Calculated properties

[r2SCAN with HSE06 band edges] AlTaO₄ (aluminum tantalate) (space group C2/m), oxygen self-interstitial (Oᵢ) (remark: further charges may be stable): transition level ε(1+/2+) measured from the VBM = 0.13 eV
[r2SCAN + spin-orbit coupling] Y₂CoGe₂ (space group C2/m): MAE density = 0.20 MJ/m³, magnetocrystalline anisotropy energy = 0.13 meV per magnetic atom
[HSE06] SrRhF6 (space group P-1): max abs(m) in Rh atomic spheres = 0.62 μ_B
[r2SCAN + spin-orbit coupling] BaPdTe (space group I4₁md) (remark: The undoped crystal's own electrons and holes change the coefficient by 10 μV/K or more up to 10¹⁸ per cm³ at 600 K and up to 10¹⁹ at 900 K, and the second set's often at heavier doping and lower temperature too. Those values hang on the gap, and on giving electrons and holes the same relaxation time. r2SCAN usually makes a gap too narrow. HSE06 gives these bands a gap of 1.08 eV): ni at 300 K = 1.4e+14 cm^-3
[r2SCAN+rVV10] MgS₂O₆F₂ (magnesium fluorosulfate) (space group P3̄), at T = 300 K: lattice thermal conductivity along the a axis within a single 100 nm grain = 2.6 W/m·K, κL ∥ b (within one 100 nm grain) = 2.6 W/m·K, phonon thermal conductivity in the c direction inside one 100 nm grain = 0.78 W/m·K
[r2SCAN] La2FeIr4P3 (space group P-4m2): lanthanum electric field gradient (EFG) asymmetry parameter = 0.23
[r2SCAN] zeta′-Au₅Sn: √⟨u²⟩ per Cartesian component for Au at 0 K = 0.040 angstrom, √⟨u²⟩ per Cartesian component for Sn at 0 K = 0.043 angstrom
[r2SCAN] PtAuSbO₆ (space group C2/c): nearest-neighbour Pt–O distance = 1.95 angstrom, nearest-neighbour Sb–O distance = 1.96 angstrom, nearest-neighbour Au–O distance = 2.03 angstrom
[r2SCAN with HSE06 band edges] Cs₂HfF₆ (cesium hexafluorohafnate) (space group P3̄m1), scandium substitutional on hafnium (Sc_Hf), defect formation energy minimized over growth conditions (remark: further charges may be stable): defect formation energy at the valence band maximum (q = 0) = 0.34 eV, defect formation energy at the valence band maximum (q = -1) = 3.82 eV
[r2SCAN + spin-orbit coupling] MnZn₆Al (space group P4/mmm): m_orb(Mn) for M ∥ c = 0.010 μ_B, Mn orbital magnetic moment (spin quantization axis along a) = 0.009 μ_B
[r2SCAN] CaRuIrC₂ (space group I4̄m2): carbon electric field gradient (EFG) asymmetry parameter = 0.99
[r2SCAN] ScCo₂IrB (space group P4/mmm): EFG Vzz (Ir) = -25.6 ×10²¹ V/m², iridium electric field gradient (EFG) asymmetry parameter = 0.00, Ir quadrupolar coupling magnitude = 506 MHz, max. NQR freq. (Ir) = 253 MHz
[HSE06] alpha-quartz germanium dioxide (space group P3₁21), defect pair of a fluorine substitutional on oxygen and a hydrogen interstitial (F_O–Hᵢ): metastable transition level ε(1+/2+) measured from the VBM = 3.87 eV, metastable transition level ε(1+/2+) measured down from the CBM = 1.68 eV, metastable transition level ε(0/1+) measured from the VBM = 3.05 eV, metastable transition level ε(0/1+) measured down from the CBM = 2.50 eV
[r2SCANh] B2 nitinol (space group Pm3̄m): enthalpy of formation = -0.38 eV atom⁻¹; vs experiment: formation enthalpy -15.9 kcal/mol (CsCl type, 298 K)
[r2SCAN + spin-orbit coupling] LaCo₂Si (space group Cmcm): MAE density = 0.71 MJ/m³, magnetocrystalline anisotropy energy = 0.15 meV per magnetic atom
[r2SCAN+rVV10] NaLiOsBr₆ (space group P3̄1c): lithium electric field gradient (EFG) asymmetry parameter = 0.29
[r2SCAN+U] Ca3Ge3Mo2O12 (space group Ia-3d), at 300 K: cubic-to-harmonic force ratio in percent at classical thermal displacements = 15, 4ph percentage of the scattering rate of heat-carrying modes = 4, coherence contribution to lattice thermal conductivity in percent = 17
[r2SCAN + spin-orbit coupling] MnPd₂Zn (space group I4/mmm): m_orb(Mn) for M ∥ c = 0.014 μ_B, Mn orbital magnetic moment (spin quantization axis along a) = 0.014 μ_B
[r2SCAN] VRh₂Al₃ (space group P4/mmm): distance to the convex hull = 53 meV per atom
[r2SCAN] MgZrAu₂Zn₂ (space group P3̄m1), 197Au Mössbauer spectrum: Mössbauer quadrupole splitting of gold = 3.30 mm/s, EFG Vzz (Au) = 31.1 ×10²¹ V/m², gold electric field gradient (EFG) asymmetry parameter = 0.00
[r2SCAN + spin-orbit coupling] YCo3Ga2 (space group Cmmm): MAE density = 0.33 MJ/m³, magnetocrystalline anisotropy energy = 0.063 meV per magnetic atom
[r2SCAN+rVV10 shifted to the HSE06 gap] Li₂Cu₂PaTe₄ (space group C2/m): refractive index in the long-wavelength limit = 3.64, n(589 nm) = 3.59, birefringence in the long-wavelength limit = 1.024, optical anisotropy Δn (589 nm) = 0.760, direct absorption edge (α = 1 μm⁻¹) = 0.47 eV
[r2SCAN + spin-orbit coupling] In₂HfS₃ (space group P2₁/m) (remark: The undoped crystal's own electrons and holes change the coefficient by 10 μV/K or more up to 10¹⁹ per cm³ at 300 K, up to 10²⁰ at 600 K and up to 10²⁰ at 900 K, and the second set's often at heavier doping and lower temperature too. Those values, of which some even have their sign reversed, hang on the gap, and on giving electrons and holes the same relaxation time. r2SCAN usually makes a gap too narrow. HSE06 gives these bands a gap of 0.11 eV): intrinsic S at T = 300 K (DOS scattering model) = -23 μV K⁻¹
[r2SCAN + spin-orbit coupling] HfTi₄Se₈ (space group R3̄m): MAE density = -0.061 MJ/m³, magnetocrystalline anisotropy energy = -0.027 meV per magnetic atom